DFT results

ScAuZn in Cmcm was studied in PET-OMat-S (machine-learned potential), where its lowest optical phonon frequency at Γ (imaginary shown as negative) equals 57.69 cm⁻¹.
Within GGA-PBE, tungsten dinitride in P-6m2 is found to have a lowest optical phonon frequency at Γ (imaginary shown as negative) of 555.5 cm⁻¹, an orientationally averaged electronic relative permittivity ε$_{r}$,∞ of 13.87 and a static refractive index n(0) averaged over directions of 3.724.
HfMgSi in P6$_{3}$/mmc was studied in MACE-MPA-0 (machine-learned potential), where its lowest optical phonon frequency at Γ (imaginary shown as negative) equals 94.42 cm⁻¹.
Within CHGNet 0.3.0 (machine-learned potential), InTi$_{2}$C MAX phase (P = 9 GPa) is found to have a lowest optical phonon frequency at Γ (imaginary shown as negative) of 51.94 cm⁻¹.
Within GGA-PBEsol, Al$_{2}$Mo in I4/mmm is found to have a lowest optical phonon frequency at Γ (imaginary shown as negative) of 245.8 cm⁻¹.
Ge$_{3}$SSe$_{2}$ in P-3m1 was studied in MACE-MPA-0 (machine-learned potential), where its lowest optical phonon frequency at Γ (imaginary shown as negative) equals -55.05 cm⁻¹.
Within PBE+D3(BJ), tungsten disulfide in P6$_{3}$/mmc ((0001)-plane biaxial strain: +1.2%) is found to have a lowest optical phonon frequency at Γ (imaginary shown as negative) of 28.60 cm⁻¹.
Within GGA-PBE, PTO in Amm2 (fixed PbZrO$_{3}$ cell) is found to have a lowest optical phonon frequency at Γ (imaginary shown as negative) of -158.8 cm⁻¹.
VNbCN in P3m1 was studied in PET-OMAD-S (machine-learned potential), where its lowest optical phonon frequency at Γ (imaginary shown as negative) equals 228.2 cm⁻¹.
Ni$_{3}$Co$_{3}$Fe$_{2}$ in Pmmm was studied in PET-OMat-S (machine-learned potential), where its lowest optical phonon frequency at Γ (imaginary shown as negative) equals 148.8 cm⁻¹.
Within PET-OMat-S (machine-learned potential), a 2D sheet of TiGePTe$_{2}$ (strained +1% along both in-plane axes) is found to have a lowest optical phonon frequency at Γ (imaginary shown as negative) of 10.99 cm⁻¹.
SnZnCdO$_{4}$ in Pmma was studied in GGA-PBE, where its lowest optical phonon frequency at Γ (imaginary shown as negative) equals 46.63 cm⁻¹.
Within SevenNet-0 (machine-learned potential), Zn$_{5}$CuO$_{6}$ in P3m1 is found to have a lowest optical phonon frequency at Γ (imaginary shown as negative) of 44.01 cm⁻¹.
Within PBE+D3(BJ), GaInSSe in P-6m2 (P = 6 GPa) is found to have a lowest optical phonon frequency at Γ (imaginary shown as negative) of 33.61 cm⁻¹.
Within r2SCAN meta-GGA, tungsten(VI) oxide in Cmcm (uniaxial strain ∥ [100]: -3%) is found to have a lowest optical phonon frequency at Γ (imaginary shown as negative) of -79.65 cm⁻¹.
Sn$_{2}$GeP$_{4}$ in P2$_{1}$/m was studied in GGA-PBEsol, where its lowest optical phonon frequency at Γ (imaginary shown as negative) equals -136.8 cm⁻¹.